Calculated properties

crystal, functional, remark, log10 of the forward rate constant in s⁻¹ (200 °C), log10 of the forward rate constant in s⁻¹ (300 °C), log10 of the forward rate constant in s⁻¹ (400 °C), "log10 of the backward rate constant in s⁻¹ (300 °C, per site at unit coverages)"
elementary step SiHI2* → SiHI* + I* on the Si-terminated (011) surface of PtSi (axes b < a < c), harmonic transition-state theory on r2SCAN+rVV10//rev-vdW-DF2, the same calculation in rev-vdW-DF2 missed its lab check on barriers; the saddle has no imaginary mode on a rigid slab, 10.3, 10.6, 10.9, 6.8